{"formula": "AgGeHgLiS4", "sg": "Pc, #7", "xc": "DFT-r2SCAN", "shear modulus [GPa]": 17, "Young's modulus [GPa]": 45}
{"formula": "CuGeO4Zn", "sg": "P4122, #91", "xc": "DFT-HSE06", "net moment [μB/atom]": 0.00}
{"formula": "O16Ru7Ti (010) surface", "sg": "Immm, #71", "xc": "DFT-r2SCAN", "work function [eV]": 5.69}
{"formula": "NaTe2 (112) surface", "sg": "I4/mcm, #140", "xc": "DFT-r2SCAN", "remark": "perhaps lowered by a distortion", "surface energy [J/m2]": 0.17}
{"formula": "GeF2", "sg": "P212121", "xc": "r2SCAN+rVV10", "shear modulus [GPa]": 12, "Young's modulus [GPa]": 29}
{"formula": "Ni6ZnGa3", "sg": "P21/m", "xc": "DFT-r2SCAN", "net moment [μB/atom]": 0.00}
{"formula": "N3Pb2Sc4", "sg": "P-3m1, #164", "xc": "DFT-r2SCAN", "net moment [μB/atom]": 0.05}
{"formula": "Hf3Pt3Sb4", "sg": "I-43d, #220", "xc": "HSEsol", "net moment [μB/atom]": 0.00}
{"formula": "Ba4Zr3TeO12", "sg": "Im-3m", "xc": "DFT-r2SCAN", "bulk modulus [GPa]": 155}
{"formula": "OS2Sm2", "sg": "P21/c, #14", "xc": "G₀W₀@r2SCAN", "remark": "4f levels left out", "least direct gap by G0W0 from r2SCAN [eV]": 4.08, "excess of the least direct gap over the band gap by G0W0 from r2SCAN [eV]": 0.13}
{"formula": "Co12Cu2Fe15Ga3", "sg": "P4/mmm, #123", "xc": "DFT-r2SCAN", "shear modulus [GPa]": 95, "Young's modulus [GPa]": 245}
{"formula": "Mg2Se4Si", "sg": "I-4, #82", "xc": "DFT-HSE06", "calculated least direct gap [eV]": 3.36, "calculated band gap with spin-orbit coupling [eV]": 3.22}